Computed values

compound & space group & method & result \\
\hline
La2Sc2Ga2O & I4/mmm & r²SCAN & plasma frequency 1.57 eV; rms Fermi velocity 2.67 ×10⁵ m/s; resistivity times mean free path 58.7 ×10⁻¹⁶ Ω m²; lowest plasma frequency 1.54 eV; highest plasma frequency 1.63 eV; resistivity times mean free path along best axis 52.7 ×10⁻¹⁶ Ω m² \\
Fe1 O6 Pt1 Sn1 & P4$_{2}$nm, No. 102 & r2SCAN+U & plasma frequency 0.84 eV; rms Fermi velocity 1.13 ×10⁵ m/s; resistivity times mean free path 81.3 ×10⁻¹⁶ Ω m²; lowest plasma frequency 0.44 eV; highest plasma frequency 0.98 eV; resistivity times mean free path along best axis 60.8 ×10⁻¹⁶ Ω m² \\
O4 Os1 Tl1 & I4$_{1}$/a, No. 88 & r²SCAN & plasma frequency 0.26 eV; rms Fermi velocity 0.97 ×10⁵ m/s; resistivity times mean free path 778 ×10⁻¹⁶ Ω m² \\
Cr1 Fe1 Nb1 V1 & F$\bar{4}$3m, No. 216 & r²SCAN & plasma frequency 4.90 eV; rms Fermi velocity 4.18 ×10⁵ m/s; resistivity times mean free path 9.18 ×10⁻¹⁶ Ω m²; spin polarisation of current -4 % \\
Fe1 Rh1 Sc1 Si2 & I$\bar{4}$m2, No. 119 & r²SCAN & plasma frequency 3.14 eV; rms Fermi velocity 3.70 ×10⁵ m/s; resistivity times mean free path 19.5 ×10⁻¹⁶ Ω m²; lowest plasma frequency 2.89 eV; highest plasma frequency 3.58 eV; resistivity times mean free path along best axis 15.5 ×10⁻¹⁶ Ω m² \\
Pt3Se4 & R-3m & r2SCAN+rVV10 & plasma frequency 3.90 eV; rms Fermi velocity 6.15 ×10⁵ m/s; resistivity times mean free path 20.6 ×10⁻¹⁶ Ω m²; lowest plasma frequency 2.51 eV; highest plasma frequency 4.43 eV; resistivity times mean free path along best axis 16.1 ×10⁻¹⁶ Ω m² \\
Al3 Mg2 Pt2 & C2/m, No. 12 & r²SCAN & plasma frequency 5.31 eV; rms Fermi velocity 8.76 ×10⁵ m/s; resistivity times mean free path 16.8 ×10⁻¹⁶ Ω m²; lowest plasma frequency 3.44 eV; highest plasma frequency 6.90 eV; resistivity times mean free path along best axis 10.7 ×10⁻¹⁶ Ω m² \\
Pt1 Y1 Zn11 & C2/m, No. 12 & r²SCAN & plasma frequency 5.18 eV; rms Fermi velocity 7.03 ×10⁵ m/s; resistivity times mean free path 13.7 ×10⁻¹⁶ Ω m²; lowest plasma frequency 4.67 eV; highest plasma frequency 5.63 eV; resistivity times mean free path along best axis 12.1 ×10⁻¹⁶ Ω m² \\
Si2 Sn2 Zr5 & Cmce, No. 64 & r²SCAN & plasma frequency 2.79 eV; rms Fermi velocity 3.27 ×10⁵ m/s; resistivity times mean free path 21.8 ×10⁻¹⁶ Ω m²; lowest plasma frequency 1.93 eV; highest plasma frequency 3.13 eV; resistivity times mean free path along best axis 17.3 ×10⁻¹⁶ Ω m² \\
PdSe2 & R-3m & r2SCAN+rVV10 & plasma frequency 1.85 eV; rms Fermi velocity 3.64 ×10⁵ m/s; resistivity times mean free path 53.4 ×10⁻¹⁶ Ω m²; lowest plasma frequency 1.83 eV; highest plasma frequency 1.90 eV; resistivity times mean free path along best axis 49.0 ×10⁻¹⁶ Ω m² \\
B4 Ir3 Zr1 & P6$_{3}$/m, No. 176 & r²SCAN & plasma frequency 3.08 eV; rms Fermi velocity 3.46 ×10⁵ m/s; resistivity times mean free path 19.1 ×10⁻¹⁶ Ω m²; lowest plasma frequency 2.41 eV; highest plasma frequency 4.11 eV; resistivity times mean free path along best axis 11.5 ×10⁻¹⁶ Ω m² \\
Ca1 Ga2 Sr2 & R$\bar{3}$m, No. 166 & r²SCAN & plasma frequency 2.40 eV; rms Fermi velocity 3.81 ×10⁵ m/s; resistivity times mean free path 33.9 ×10⁻¹⁶ Ω m²; lowest plasma frequency 1.95 eV; highest plasma frequency 3.11 eV; resistivity times mean free path along best axis 20.9 ×10⁻¹⁶ Ω m² \\
ZrTiTe4 & C2/m & r2SCAN+rVV10 & plasma frequency 2.16 eV; rms Fermi velocity 4.00 ×10⁵ m/s; resistivity times mean free path 46.3 ×10⁻¹⁶ Ω m²; lowest plasma frequency 1.51 eV; highest plasma frequency 2.48 eV; resistivity times mean free path along best axis 35.5 ×10⁻¹⁶ Ω m² \\
As4 Ni1 Pd3 Zr3 & Pm, No. 6 & r²SCAN & plasma frequency 1.05 eV; rms Fermi velocity 2.63 ×10⁵ m/s; resistivity times mean free path 126 ×10⁻¹⁶ Ω m²; lowest plasma frequency 0.82 eV; highest plasma frequency 1.19 eV; resistivity times mean free path along best axis 104 ×10⁻¹⁶ Ω m² \\
Li1 O6 Ru1 Sr2 & P2$_{1}$/c, No. 14 & r²SCAN & plasma frequency 1.50 eV; rms Fermi velocity 1.67 ×10⁵ m/s; resistivity times mean free path 40.0 ×10⁻¹⁶ Ω m²; lowest plasma frequency 1.46 eV; highest plasma frequency 1.56 eV; resistivity times mean free path along best axis 37.6 ×10⁻¹⁶ Ω m² \\
In2 La5 Te2 & Cmce, No. 64 & r2SCAN+rVV10 & plasma frequency 1.37 eV; rms Fermi velocity 1.83 ×10⁵ m/s; resistivity times mean free path 52.2 ×10⁻¹⁶ Ω m²; lowest plasma frequency 1.36 eV; highest plasma frequency 1.39 eV; resistivity times mean free path along best axis 48.9 ×10⁻¹⁶ Ω m² \\
Ba3Pd2Ag7 & R-3m & r²SCAN & plasma frequency 3.48 eV; rms Fermi velocity 4.60 ×10⁵ m/s; resistivity times mean free path 20.6 ×10⁻¹⁶ Ω m²; lowest plasma frequency 3.36 eV; highest plasma frequency 3.71 eV; resistivity times mean free path along best axis 18.4 ×10⁻¹⁶ Ω m² \\
MnFeAl2 & Pmmm & r²SCAN & plasma frequency 3.29 eV; rms Fermi velocity 3.74 ×10⁵ m/s; resistivity times mean free path 18.2 ×10⁻¹⁶ Ω m²; lowest plasma frequency 2.70 eV; highest plasma frequency 4.12 eV; resistivity times mean free path along best axis 12.5 ×10⁻¹⁶ Ω m² \\
Ag1 Cl6 Cu1 Rb2 & I4/mmm, No. 139 & r2SCAN+U+rVV10 & plasma frequency 1.69 eV; rms Fermi velocity 4.06 ×10⁵ m/s; resistivity times mean free path 71.7 ×10⁻¹⁶ Ω m²; lowest plasma frequency 1.43 eV; highest plasma frequency 1.81 eV; resistivity times mean free path along best axis 63.4 ×10⁻¹⁶ Ω m² \\
Ba6 In1 N1 & C2/m, No. 12 & r2SCAN+rVV10 & plasma frequency 1.29 eV; rms Fermi velocity 2.21 ×10⁵ m/s; resistivity times mean free path 71.9 ×10⁻¹⁶ Ω m²; lowest plasma frequency 1.04 eV; highest plasma frequency 1.47 eV; resistivity times mean free path along best axis 54.7 ×10⁻¹⁶ Ω m² \\
Ba1 Ca2 Ni1 Sr1 & P4/mmm, No. 123 & r²SCAN & plasma frequency 2.49 eV; rms Fermi velocity 3.74 ×10⁵ m/s; resistivity times mean free path 33.1 ×10⁻¹⁶ Ω m²; lowest plasma frequency 2.45 eV; highest plasma frequency 2.56 eV; resistivity times mean free path along best axis 31.1 ×10⁻¹⁶ Ω m² \\
Au1 Pd15 Sn4 & P4/mmm, No. 123 & r²SCAN & plasma frequency 2.50 eV; rms Fermi velocity 2.22 ×10⁵ m/s; resistivity times mean free path 21.4 ×10⁻¹⁶ Ω m²; lowest plasma frequency 2.02 eV; highest plasma frequency 2.71 eV; resistivity times mean free path along best axis 18.9 ×10⁻¹⁶ Ω m² \\
ScTiZnGa & F-43m & r²SCAN & plasma frequency 2.18 eV; rms Fermi velocity 2.76 ×10⁵ m/s; resistivity times mean free path 30.9 ×10⁻¹⁶ Ω m² \\
BaCa2Au6 & Immm & r²SCAN & plasma frequency 3.97 eV; rms Fermi velocity 7.63 ×10⁵ m/s; resistivity times mean free path 24.6 ×10⁻¹⁶ Ω m²; lowest plasma frequency 3.80 eV; highest plasma frequency 4.08 eV; resistivity times mean free path along best axis 23.6 ×10⁻¹⁶ Ω m² \\
C1 Ge2 Mn2 Sc1 Y1 & Cm, No. 8 & r²SCAN & plasma frequency 2.02 eV; rms Fermi velocity 2.57 ×10⁵ m/s; resistivity times mean free path 32.9 ×10⁻¹⁶ Ω m²; lowest plasma frequency 1.01 eV; highest plasma frequency 2.78 eV; resistivity times mean free path along best axis 18.7 ×10⁻¹⁶ Ω m² \\
V5Ru6Rh & Immm & r²SCAN & plasma frequency 3.15 eV; rms Fermi velocity 2.57 ×10⁵ m/s; resistivity times mean free path 14.7 ×10⁻¹⁶ Ω m²; lowest plasma frequency 2.75 eV; highest plasma frequency 3.74 eV; resistivity times mean free path along best axis 11.0 ×10⁻¹⁶ Ω m² \\
Ir2 La3 Si2 & Cmcm, No. 63 & r²SCAN & plasma frequency 2.25 eV; rms Fermi velocity 2.60 ×10⁵ m/s; resistivity times mean free path 27.7 ×10⁻¹⁶ Ω m²; lowest plasma frequency 1.72 eV; highest plasma frequency 2.48 eV; resistivity times mean free path along best axis 22.5 ×10⁻¹⁶ Ω m² \\
Au1 O2 Sr1 & Pmma, No. 51 & r²SCAN & plasma frequency 4.27 eV; rms Fermi velocity 9.35 ×10⁵ m/s; resistivity times mean free path 25.7 ×10⁻¹⁶ Ω m²; lowest plasma frequency 0.41 eV; highest plasma frequency 7.32 eV; resistivity times mean free path along best axis 8.73 ×10⁻¹⁶ Ω m² \\
Ba4 Ga3 In1 & Pmm2, No. 25 & r²SCAN & plasma frequency 2.42 eV; rms Fermi velocity 3.24 ×10⁵ m/s; resistivity times mean free path 28.9 ×10⁻¹⁶ Ω m²; lowest plasma frequency 1.69 eV; highest plasma frequency 2.97 eV; resistivity times mean free path along best axis 20.1 ×10⁻¹⁶ Ω m² \\
HfZrTiNi2Pd2As4 & Pm & r²SCAN & plasma frequency 1.11 eV; rms Fermi velocity 2.27 ×10⁵ m/s; resistivity times mean free path 99.4 ×10⁻¹⁶ Ω m²; lowest plasma frequency 0.86 eV; highest plasma frequency 1.23 eV; resistivity times mean free path along best axis 82.8 ×10⁻¹⁶ Ω m² \\
Cu2 Ni5 Zn4 & P$\bar{1}$, No. 2 & r²SCAN & plasma frequency 4.60 eV; rms Fermi velocity 4.01 ×10⁵ m/s; resistivity times mean free path 10.3 ×10⁻¹⁶ Ω m²; lowest plasma frequency 4.47 eV; highest plasma frequency 4.78 eV; resistivity times mean free path along best axis 9.84 ×10⁻¹⁶ Ω m² \\
Mn3Zn2N & P4132 & r²SCAN & plasma frequency 1.58 eV; rms Fermi velocity 1.63 ×10⁵ m/s; resistivity times mean free path 36.0 ×10⁻¹⁶ Ω m² \\